Calculated properties

formula, case, functional, remark, result
"Cu(acac)2 + AlH3 → CuH(acac) + AlH2(acac) (ligand exchange, gas phase)", acac: acetylacetonate, transition-state theory with Eckart tunneling on ωB97M-V//ωB97X-D3(BJ), "not checked against measurements; in ωB97M-V at 300 °C it's limited by collisions, so only an upper bound; a far lower saddle may exist; overstated, as the saddle lies below the reactants", common logarithm of the limiting high-pressure reaction probability per collision at 100 °C 0.0; common logarithm of the limiting high-pressure reaction probability per collision at 200 °C 0.0; common logarithm of the limiting high-pressure reaction probability per collision at 300 °C 0.0; common logarithm of the limiting high-pressure reaction probability per collision at 400 °C 0.0
amorphous TiO2 surface with an OH density of 4.1 nm⁻², "reaction [C2H5O]* + MoO2Cl2 → Cl* + [C2H5O]MoO2Cl at a full inhibitor layer of ethanol (bound by EtOH + OH* → C2H5O* + H2O; 4.1 per nm²), less one molecule per cell,, surface cell area 1.46 nm², p = 10 Pa", transition-state theory on r2SCAN+rVV10, not checked against measurements; no saddle was found; one patch of a glass that a learned potential made; the products lie above the transition state; with estimated vibrations, log10 of the reactive sticking probability at 400 °C 0.0
gas-phase reaction CoCp(CO)2 + SiH(NH2)3 → CoH(CO)2 + Si(NH2)3(cyclo[CHCHCHCHCH]), second reactant: a molecular model of a hydride on nitride; surface modeled: silicon nitride, transition-state theory with Eckart tunneling on ωB97M-V//ωB97X-D3(BJ), "not checked against measurements; another of the model's groups binds in the highest saddle, which may lie too low; needs a change of spin, so may be far slower", "log10 of the reactive fraction of collisions (spin-triplet route, 100 °C, infinite-pressure limit) -22.5; log10 of the reactive fraction of collisions (spin-triplet route, 200 °C, infinite-pressure limit) -18.9; log10 of the reactive fraction of collisions (spin-triplet route, 300 °C, infinite-pressure limit) -16.6; log10 of the reactive fraction of collisions (spin-triplet route, 400 °C, infinite-pressure limit) -15.0"
the gas-phase insertion PtCl2(CO)2 + SiF2 → Pt(SiClF2)Cl(CO)2, -, transition-state theory with Eckart tunneling on ωB97M-V//ωB97X-D3(BJ), "this method missed its lab check on rates; a lower saddle may exist; overstated, as the saddle lies below the reactants; may be far slower at low pressure", common logarithm of the limiting high-pressure reaction probability per collision at 100 °C -4.7; common logarithm of the limiting high-pressure reaction probability per collision at 200 °C -4.8; common logarithm of the limiting high-pressure reaction probability per collision at 300 °C -4.9; common logarithm of the limiting high-pressure reaction probability per collision at 400 °C -4.9
bare TiN(100), "reaction [C2H6N]* + Ru(EtCp)(dmpd) → dmpd* + [C2H6N]Ru(EtCp) (Ru(EtCp)(dmpd) = (2,4-dimethylpentadienyl)(ethylcyclopentadienyl)ruthenium) at a full inhibitor layer of bis(dimethylamino)dimethylsilane (bound by SiMe2(NMe2)2 → SiC4H12N* + C2H6N*; 1.1 per nm²), 1.78 nm² cell, gas at 10 Pa", transition-state theory on optB88-vdW//r2SCAN+rVV10, "not checked against measurements; a higher saddle may lie on the way; a structure isn't fully relaxed; an upper limit; from a constrained structure, not a true saddle; the true top may be higher; with estimated vibrations", log10 of the reactive sticking probability at 250 °C -34.3
clean Mo(110) surface, "reaction MoO2Cl2 → MoO2Cl* + Cl* at a full inhibitor layer of pivalic acid (bound by tBuCOOH → C5H9O* + O* + ½ H2; 2.6 per nm²), less one molecule per cell,, surface cell area 1.54 nm², p = 10 Pa", transition-state theory on r2SCAN+rVV10, not checked against measurements; an upper limit; with estimated vibrations, log10 of the reactive sticking probability at 400 °C 0.0
silylation channel of the gas-phase GeH4 + Si2H6 reaction leading to GeH3SiH3 + SiH4, -, transition-state theory with Eckart tunneling on ωB97M-V//ωB97X-D3(BJ), not checked against measurements, common logarithm of the limiting high-pressure reaction probability per collision at 100 °C -44.6; common logarithm of the limiting high-pressure reaction probability per collision at 200 °C -35.8; common logarithm of the limiting high-pressure reaction probability per collision at 300 °C -30.0; common logarithm of the limiting high-pressure reaction probability per collision at 400 °C -25.9
gas-phase reaction Hf(CH3)2Cp2 + Si(OH)(CH3)(OSiH3)2 → Hf(OSi(CH3)(OSiH3)2)(CH3)2Cp + CpH, second reactant: a molecular model of a silanol beside a methyl; surface modeled: a low-k organosilicate, transition-state theory with Eckart tunneling on ωB97M-V//ωB97X-D3(BJ), "not checked against measurements; part of the path wasn't followed, so the barrier may be higher", common logarithm of the limiting high-pressure reaction probability per collision at 100 °C -15.2; common logarithm of the limiting high-pressure reaction probability per collision at 200 °C -13.7; common logarithm of the limiting high-pressure reaction probability per collision at 300 °C -12.7; common logarithm of the limiting high-pressure reaction probability per collision at 400 °C -11.9
"AlN(0001) with a mixed 3:1 NH2:NH3 termination, one group on every top Al atom", "reaction N-H* + Hf(NO3)4 → N-Hf(NO3)3* + HNO3, surface cell area 1.00 nm², p = 10 Pa", transition-state theory on optB88-vdW//r2SCAN+rVV10, r2SCAN+rVV10 missed its lab check on sticking probabilities; a higher saddle may lie on the way; an upper limit; the polar slab has an unscreened field, log10 of the reactive sticking probability at 250 °C -15.2
the gas-phase reaction RuO4 + Si(NH2)(OSiH3)3 → RuO3(NHSi(OSiH3)3)(OH), second reactant: a molecular model of an amino group on oxide; surface modeled: silicon oxynitride, transition-state theory with Eckart tunneling on ωB97M-V//ωB97X-D3(BJ), "not checked against measurements; spin-contaminated; part of the path wasn't followed, so the barrier may be higher", common logarithm of the limiting high-pressure reaction probability per collision at 100 °C -23.9; common logarithm of the limiting high-pressure reaction probability per collision at 200 °C -20.2; common logarithm of the limiting high-pressure reaction probability per collision at 300 °C -17.8; common logarithm of the limiting high-pressure reaction probability per collision at 400 °C -16.0
gas-phase silylation Si(CH3)3(N(CH3)2) + Si2H6 → CH3Si(CH3)2SiH3 + SiH3N(CH3)2, -, transition-state theory with Eckart tunneling on ωB97M-V//ωB97X-D3(BJ), not checked against measurements, common logarithm of the limiting high-pressure reaction probability per collision at 100 °C -31.6; common logarithm of the limiting high-pressure reaction probability per collision at 200 °C -26.4; common logarithm of the limiting high-pressure reaction probability per collision at 300 °C -23.0; common logarithm of the limiting high-pressure reaction probability per collision at 400 °C -20.6
w-CoO(0001) with a bridging OH density of 5.7 × 10¹⁴ cm⁻² (Co native oxide model), "reaction [C4H9S]* + MoCl5 → Cl* + [C4H9S]MoCl4 at a full inhibitor layer of butanethiol (bound by BuSH + OH* → C4H9S* + H2O; 5.7 per nm²), less one molecule per cell,, surface cell area 1.40 nm², p = 10 Pa", transition-state theory on optB88-vdW//r2SCAN+rVV10, "not checked against measurements; from a constrained structure, not a true saddle; its electronic state is in doubt; the top may be a constrained point on the way into the layer; this method nearly closes the oxide's gap; with estimated vibrations", log10 of the reactive sticking probability at 400 °C -7.0
the gas-phase protolysis MnCp2 + N2H4 → Mn(NH2NH)Cp + CpH, -, transition-state theory with Eckart tunneling on ωB97M-V//ωB97X-D3(BJ), this method missed its lab check on rates; a ground state's spin is unsure, common logarithm of the limiting high-pressure reaction probability per collision at 100 °C -15.2; common logarithm of the limiting high-pressure reaction probability per collision at 200 °C -13.0; common logarithm of the limiting high-pressure reaction probability per collision at 300 °C -11.5; common logarithm of the limiting high-pressure reaction probability per collision at 400 °C -10.4
"Cu native-oxide surrogate, Cu2O(100) with 5.6 bridging OH per square nanometer", "reaction [C4H9O3P]H* + Ru(EtCp)2 → [C4H9O3P]Ru(EtCp)* + EtCpH (Ru(EtCp)2 = bis(ethylcyclopentadienyl)ruthenium) at a full inhibitor layer of butylphosphonic acid (bound by BuPO3H2 + OH* → PC4H10O3* + H2O; 5.6 per nm²), surface cell area 1.43 nm², p = 10 Pa", transition-state theory on optB88-vdW//r2SCAN+rVV10, "not checked against measurements; a surface atom is drawn up, over an unknown barrier; from a constrained structure, not a true saddle; with estimated vibrations", log10 of the reactive sticking probability at 250 °C -78.0
gas-phase formation of WO(C2H5)Cl3 and Al(C2H5)2Cl from WOCl4 and Al(C2H5)3 via ligand exchange, -, transition-state theory with Eckart tunneling on ωB97M-V//ωB97X-D3(BJ), "not checked against measurements; overstated, as the saddle lies below the reactants", common logarithm of the limiting high-pressure reaction probability per collision at 100 °C -3.6; common logarithm of the limiting high-pressure reaction probability per collision at 200 °C -4.2; common logarithm of the limiting high-pressure reaction probability per collision at 300 °C -4.6; common logarithm of the limiting high-pressure reaction probability per collision at 400 °C -4.9
oxo-transfer reaction MoO2Br2 + CO → MoOBr2 + CO2 in the gas phase, -, transition-state theory with Eckart tunneling on ωB97M-V//ωB97X-D3(BJ), "this method missed its lab check on rates; needs a change of spin, so may be far slower", log10(k∞/k_coll) at 100 °C on the singlet surface -22.9; log10(k∞/k_coll) at 200 °C on the singlet surface -19.1; log10(k∞/k_coll) at 300 °C on the singlet surface -16.5; log10(k∞/k_coll) at 400 °C on the singlet surface -14.7
gas-phase reaction HfI4 + Si(CH3)(OSiH3)3 → Hf(CH3)I3 + SiI(OSiH3)3, second reactant: a molecular model of a methyl; surface modeled: a low-k organosilicate, transition-state theory with Eckart tunneling on ωB97M-V//ωB97X-D3(BJ), "not checked against measurements; another of the model's groups binds in the highest saddle, which may lie too low", common logarithm of the limiting high-pressure reaction probability per collision at 100 °C -25.6; common logarithm of the limiting high-pressure reaction probability per collision at 200 °C -21.7; common logarithm of the limiting high-pressure reaction probability per collision at 300 °C -19.1; common logarithm of the limiting high-pressure reaction probability per collision at 400 °C -17.3
gas-phase formation of SiHF3 and AlH2F from SiF4 and AlH3 via ligand exchange, -, transition-state theory with Eckart tunneling on ωB97M-V//ωB97X-D3(BJ), "not checked against measurements; overstated, as the saddle lies below the reactants", common logarithm of the limiting high-pressure reaction probability per collision at 100 °C -3.2; common logarithm of the limiting high-pressure reaction probability per collision at 200 °C -3.3; common logarithm of the limiting high-pressure reaction probability per collision at 300 °C -3.3; common logarithm of the limiting high-pressure reaction probability per collision at 400 °C -3.4
silylation channel of the gas-phase MoOF4 + SiH4 reaction leading to MoO(SiH3)F3 + HF, -, transition-state theory with Eckart tunneling on ωB97M-V//ωB97X-D3(BJ) (ωB97X-V for some structures), not checked against measurements, common logarithm of the limiting high-pressure reaction probability per collision at 100 °C -29.5; common logarithm of the limiting high-pressure reaction probability per collision at 200 °C -24.0; common logarithm of the limiting high-pressure reaction probability per collision at 300 °C -20.4; common logarithm of the limiting high-pressure reaction probability per collision at 400 °C -17.8
"amorphous Si2N2O (1.7 NH2/nm², 3.4 OH/nm², 3.4 NH/nm²)", "reaction O-H* + BCl3 → O-BCl2* + HCl, surface cell area 1.18 nm², p = 10 Pa", transition-state theory on HSE06-D3(BJ)//r2SCAN+rVV10, "r2SCAN+rVV10 missed its lab check on sticking probabilities; a lower path may exist; a proton moves first, over the path's highest saddle; its edge-sharing tetrahedra may be unusually reactive; one patch of a glass that a learned potential made; the slab has a lower form", log10 of the reactive sticking probability at 250 °C 0.0
gas-phase protolysis MoH2Cp2 + HCl → MoH2CpCl + CpH, -, transition-state theory with Eckart tunneling on ωB97M-V//ωB97X-D3(BJ), this method missed its lab check on rates, common logarithm of the limiting high-pressure reaction probability per collision at 100 °C -21.0; common logarithm of the limiting high-pressure reaction probability per collision at 200 °C -17.4; common logarithm of the limiting high-pressure reaction probability per collision at 300 °C -15.0; common logarithm of the limiting high-pressure reaction probability per collision at 400 °C -13.4
gas-phase reaction Si(CH3)3(OCH3) + Si(OH)(OSiH3)3 → Si(OH)(CH3)3 + Si(OCH3)(OSiH3)3, second reactant: a molecular model of a lone silanol; surface modeled: silica, transition-state theory with Eckart tunneling on ωB97M-V//ωB97X-D3(BJ), "not checked against measurements; part of the path wasn't followed, so the barrier may be higher", common logarithm of the limiting high-pressure reaction probability per collision at 100 °C -19.0; common logarithm of the limiting high-pressure reaction probability per collision at 200 °C -16.9; common logarithm of the limiting high-pressure reaction probability per collision at 300 °C -15.5; common logarithm of the limiting high-pressure reaction probability per collision at 400 °C -14.4
the gas-phase protolysis WCl5 + HN(CH3)2 → W(N(CH3)2)Cl4 + HCl, -, transition-state theory with Eckart tunneling on ωB97M-V//ωB97X-D3(BJ), this method missed its lab check on rates; strong spin-orbit coupling is left out, common logarithm of the limiting high-pressure reaction probability per collision at 100 °C -7.6; common logarithm of the limiting high-pressure reaction probability per collision at 200 °C -7.1; common logarithm of the limiting high-pressure reaction probability per collision at 300 °C -6.7; common logarithm of the limiting high-pressure reaction probability per collision at 400 °C -6.4
"hydroxylated ZrO2(-111) in the monoclinic phase, with 4.5 bridging OH/nm²", "reaction Mo(C6H6)2 → Mo(C6H6)* + C6H6, surface cell area 1.33 nm², p = 10 Pa", transition-state theory on rev-vdW-DF2//r2SCAN+rVV10, "this method missed its lab check on sticking probabilities; a lower path may exist; a structure isn't fully relaxed; from a constrained structure, not a true saddle; with estimated vibrations", log10 of the reactive sticking probability at 250 °C -19.6